{"compound": "In-Ga-Zn oxide (amorphous, 10:1:1 metal atomic ratio)", "system": "O atom (bonded to 2 In and 1 Ga at 1.88 to 2.08 Å), quenched sample no. 2, free of defects", "method": "HSE06 on r2SCAN geometries", "remark": "such values missed their lab check; a learned potential made the glass", "quadrupole coupling C_Q of ¹⁷O [MHz]": 2.51}
{"compound": "In-Ga-Zn oxide (amorphous, 2:2:1 metal atomic ratio)", "system": "O atom (bonded to 1 In, 2 Ga and 1 Zn; 3.85 Å from the defect) at interstitial H (charge +1; as a hydroxyl; nearest metals Zn at 2.5 Å, Zn at 2.6 Å, Ga at 2.7 Å, In at 2.7 Å and In at 2.9 Å)", "method": "LAK on r2SCAN geometries", "remark": "such values missed their lab check; a learned potential made the glass", "quadrupole coupling C_Q of ¹⁷O [MHz]": 1.29}
{"compound": "amorphous InGaZnO4 of low density (5.24 g/cm³)", "system": "O atom (bonded to 2 In and 2 Zn at 2.05 to 2.26 Å), defect-free, quenched sample 2", "method": "LAK on r2SCAN geometries", "remark": "such values missed their lab check; a learned potential made the glass", "quadrupole coupling C_Q of ¹⁷O [MHz]": -3.38}
{"compound": "non-crystalline In-Zn oxide of metal composition In:Zn = 1:1", "system": "O atom (bonded to 1 In and 3 Zn; to 1 In and 4 Zn without the defect; 3.95 Å from the defect) at interstitial H (charge +1; as a hydroxyl; nearest metals Zn at 2.4 Å, In at 2.5 Å, Zn at 2.6 Å, In at 2.7 Å and Zn at 2.7 Å)", "method": "LAK on r2SCAN geometries", "remark": "such values missed their lab check; a learned potential made the glass; includes a lasting rearrangement of the glass", "quadrupole coupling C_Q of ¹⁷O [MHz]": 1.32}
{"compound": "In-Ga-Zn oxide (amorphous, 1:1:2 metal atomic ratio)", "system": "O atom (bonded to 2 Ga and 1 Zn; 3.11 Å from the defect) at an O vacancy (charge 0; the missing O was bonded to 2 Ga and 1 Zn; nearest metals Ga at 1.5 Å, Ga at 1.8 Å, Ga at 3.2 Å, Zn at 3.3 Å and Zn at 3.4 Å)", "method": "HSE06 on r2SCAN geometries", "remark": "such values missed their lab check; a learned potential made the glass; includes a lasting rearrangement of the glass", "quadrupole coupling C_Q of ¹⁷O [MHz]": 4.70}
{"compound": "non-crystalline Ga-Zn oxide of metal composition Ga:Zn = 2:1", "system": "O atom (bonded to 2 Ga and 1 Zn at 1.80 to 1.98 Å), quenched sample no. 1, free of defects", "method": "r2SCAN", "remark": "such values missed their lab check; a learned potential made the glass; the sign means little, as η is near 1", "quadrupole coupling C_Q of ¹⁷O [MHz]": 4.83, "field-gradient asymmetry η": 0.96}
{"compound": "In-Ga-Zn oxide (amorphous, 1:3:6 metal atomic ratio)", "system": "O atom (bonded to 2 Ga and 1 Zn; to 1 In, 2 Ga and 1 Zn without the defect; 3.60 Å from the defect) at interstitial H (charge +1; as a hydroxyl; nearest metals Ga at 2.3 Å, Zn at 2.5 Å, In at 2.6 Å, In at 2.9 Å and Ga at 2.9 Å)", "method": "HSE06 on r2SCAN geometries", "remark": "such values missed their lab check; a learned potential made the glass", "quadrupole coupling C_Q of ¹⁷O [MHz]": 4.65}
{"compound": "In-Ga-Zn oxide (amorphous, 4:2:3 metal atomic ratio)", "system": "O atom (bonded to 1 In, 1 Ga and 1 Zn at 1.79 to 2.05 Å), quenched sample no. 2, free of defects", "method": "r2SCAN", "remark": "such values missed their lab check; a learned potential made the glass; the sign means little, as η is near 1", "quadrupole coupling C_Q of ¹⁷O [MHz]": -3.53, "field-gradient asymmetry η": 0.93}
{"compound": "amorphous In-Ga-Zn oxide (In:Ga:Zn = 4:1:1)", "system": "O atom (bonded to 1 In, 1 Ga and 1 Zn; 3.58 Å from the defect) at interstitial H (charge +1; as a hydroxyl; nearest metals In at 2.7 Å, In at 2.8 Å, In at 2.9 Å, In at 3.0 Å and In at 3.1 Å)", "method": "HSE06 on r2SCAN geometries", "remark": "such values missed their lab check; a learned potential made the glass; includes a lasting rearrangement of the glass", "quadrupole coupling C_Q of ¹⁷O [MHz]": 4.41}
{"compound": "amorphous Ga2O3", "system": "O atom (bonded to 3 Ga; 2.55 Å from the defect) at an O vacancy holding one H (charge -1; as H on metal; the missing O was bonded to 3 Ga; nearest metals Ga at 1.5 Å, Ga at 1.7 Å, Ga at 2.2 Å, Ga at 2.9 Å and Ga at 3.4 Å)", "method": "HSE06 on r2SCAN geometries", "remark": "such values missed their lab check; a learned potential made the glass; metals trap two of the electrons, and in HSE06 such forms are almost never as stable as charge +1; includes a lasting rearrangement of the glass", "quadrupole coupling C_Q of ¹⁷O [MHz]": 6.33}
{"compound": "non-crystalline Ga-Zn oxide of metal composition Ga:Zn = 5:1", "system": "O atom (bonded to 2 Ga and 1 Zn at 1.84 to 2.09 Å), quenched sample no. 1, free of defects", "method": "HSE06 on r2SCAN geometries", "remark": "such values missed their lab check; a learned potential made the glass", "quadrupole coupling C_Q of ¹⁷O [MHz]": 5.83}
{"compound": "In-Ga-Zn oxide (amorphous, 5:1:3 metal atomic ratio)", "system": "O atom (bonded to 2 In, 1 Ga and 1 Zn at 1.83 to 2.40 Å), quenched sample no. 1, free of defects", "method": "HSE06 on r2SCAN geometries", "remark": "such values missed their lab check; a learned potential made the glass", "quadrupole coupling C_Q of ¹⁷O [MHz]": 1.83}
{"compound": "In-Ga-Zn oxide (amorphous, 3:1:2 metal atomic ratio)", "system": "O atom (bonded to 3 In and 1 Zn; 3.46 Å from the defect) at interstitial H (charge -1; as H on metal; nearest metals Ga at 1.8 Å, In at 1.8 Å, Zn at 2.9 Å, In at 3.0 Å and In at 3.3 Å)", "method": "HSE06 on r2SCAN geometries", "remark": "such values missed their lab check; a learned potential made the glass; usually not the lowest form at this charge", "quadrupole coupling C_Q of ¹⁷O [MHz]": 3.52}
{"compound": "In-Ga-Zn oxide (amorphous, 2:1:1 metal atomic ratio)", "system": "O atom (bonded to 1 In, 1 Ga and 1 Zn at 1.81 to 2.09 Å), quenched sample no. 2, free of defects", "method": "r2SCAN with semicore states", "remark": "such values missed their lab check; a learned potential made the glass", "quadrupole coupling C_Q of ¹⁷O [MHz]": 5.87}
{"compound": "amorphous In-Ga-Zn oxide (In:Ga:Zn = 5:1:6)", "system": "O atom (bonded to 3 In and 1 Ga at 1.90 to 2.41 Å), defect-free, quenched sample 3", "method": "r2SCAN with semicore states", "remark": "such values missed their lab check; a learned potential made the glass", "quadrupole coupling C_Q of ¹⁷O [MHz]": 2.73}
{"compound": "In-Ga-Zn oxide (amorphous, 1:3:2 metal atomic ratio)", "system": "O atom (bonded to 2 Ga and 1 Zn; 2.72 Å from the defect) at an O vacancy holding two H (charge +2; as one H on metal and a hydroxyl; the missing O was bonded to 2 Ga and 1 Zn; nearest metals Ga at 1.7 Å, Zn at 1.9 Å, Ga at 2.5 Å, Ga at 3.1 Å and In at 3.5 Å)", "method": "LAK on r2SCAN geometries", "remark": "such values missed their lab check; a learned potential made the glass", "quadrupole coupling C_Q of ¹⁷O [MHz]": 5.39}
{"compound": "amorphous In-Zn oxide (In:Zn = 1:3)", "system": "O atom (of a hydroxyl; neighbours Zn at 2.04 Å (which has 5 O), Zn at 2.10 Å (4 O), In at 2.32 Å (6 O); H at 0.970 Å; 0.97 Å from the defect) at interstitial H (charge +1; as a hydroxyl; nearest metals Zn at 2.4 Å, Zn at 2.4 Å, Zn at 2.4 Å, In at 2.5 Å and In at 2.7 Å)", "method": "HSE06 on r2SCAN geometries", "remark": "such values missed their lab check; a learned potential made the glass", "quadrupole coupling C_Q of ¹⁷O [MHz]": -5.78, "field-gradient asymmetry η": 0.56}
{"compound": "amorphous In-Zn oxide (In:Zn = 1:5)", "system": "O atom (bonded to 1 In and 3 Zn; 2.47 Å from the defect) at interstitial H (charge +1; as a hydroxyl; nearest metals Zn at 2.4 Å, Zn at 2.4 Å, Zn at 2.6 Å, Zn at 2.7 Å and Zn at 2.7 Å)", "method": "r2SCAN", "remark": "such values missed their lab check; a learned potential made the glass", "quadrupole coupling C_Q of ¹⁷O [MHz]": 2.98, "field-gradient asymmetry η": 0.78}
{"compound": "In-Ga-Zn oxide (amorphous, 3:1:1 metal atomic ratio)", "system": "O atom (bonded to 4 In; 2.63 Å from the defect) at an O vacancy holding one H (charge +1; as H on metal; the missing O was bonded to 3 In; nearest metals In at 2.1 Å, In at 2.1 Å, In at 2.1 Å, Ga at 3.5 Å and In at 3.8 Å)", "method": "r2SCAN", "remark": "such values missed their lab check; a learned potential made the glass", "quadrupole coupling C_Q of ¹⁷O [MHz]": -3.31, "field-gradient asymmetry η": 0.17}
{"compound": "non-crystalline In-Zn oxide of metal composition In:Zn = 5:1", "system": "O atom (bonded to 4 In; 2.39 Å from the defect) at an O vacancy holding one H (charge +1; as H on metal; the missing O was bonded to 4 In; nearest metals In at 2.2 Å, In at 2.3 Å, In at 2.5 Å, In at 2.7 Å and Zn at 2.9 Å)", "method": "LAK on r2SCAN geometries", "remark": "such values missed their lab check; a learned potential made the glass", "quadrupole coupling C_Q of ¹⁷O [MHz]": 2.34}
{"compound": "non-crystalline In-Ga oxide of metal composition In:Ga = 3:1", "system": "O atom (bonded to 4 In; 2.99 Å from the defect) at an O vacancy holding two H (charge +2; as one H on metal and a hydroxyl; the missing O was bonded to 2 In and 2 Ga; nearest metals Ga at 2.0 Å, In at 2.2 Å, Ga at 2.2 Å, In at 2.7 Å and Ga at 3.4 Å)", "method": "HSE06 on r2SCAN geometries", "remark": "such values missed their lab check; a learned potential made the glass; the sign means little, as η is near 1", "quadrupole coupling C_Q of ¹⁷O [MHz]": 1.49}
{"compound": "non-crystalline In-Ga oxide of metal composition In:Ga = 1:1", "system": "O atom (bonded to 2 In and 1 Ga at 1.80 to 2.22 Å), quenched sample no. 1, free of defects", "method": "r2SCAN with semicore states", "remark": "such values missed their lab check; a learned potential made the glass", "quadrupole coupling C_Q of ¹⁷O [MHz]": 3.85}
{"compound": "In-Ga-Zn oxide (amorphous, 2:1:2 metal atomic ratio)", "system": "O atom (bonded to 1 In and 3 Zn; 3.33 Å from the defect) at an O vacancy holding two H (charge +2; as one H on metal and a hydroxyl; the missing O was bonded to 2 In and 2 Zn; nearest metals In at 2.2 Å, In at 2.6 Å, Zn at 2.7 Å, Zn at 3.0 Å and In at 3.8 Å)", "method": "r2SCAN", "remark": "such values missed their lab check; a learned potential made the glass; the structure isn't a minimum in HSE06", "quadrupole coupling C_Q of ¹⁷O [MHz]": -3.06, "field-gradient asymmetry η": 0.80}
{"compound": "non-crystalline In-Ga oxide of metal composition In:Ga = 1:5", "system": "O atom (bonded to 3 Ga; 3.54 Å from the defect) at interstitial H (charge -1; as a hydroxyl; nearest metals Ga at 2.6 Å, Ga at 2.6 Å, Ga at 2.7 Å, Ga at 2.8 Å and Ga at 2.8 Å)", "method": "r2SCAN", "remark": "such values missed their lab check; a learned potential made the glass; metals trap two of the electrons, and in HSE06 such forms are almost never as stable as charge +1; includes a lasting rearrangement of the glass", "quadrupole coupling C_Q of ¹⁷O [MHz]": 4.70, "field-gradient asymmetry η": 0.10}